## elpasolite Cs$_2$EuF$_6$K
DFT (PBEsol) results
f → unoccupied band transition energy within Hubbard-I: 9.2 eV

## orthorhombic AlHTe [Immm, No. 71]
r²SCAN+rVV10 results
computed VBM–CBM gap: 1.95 eV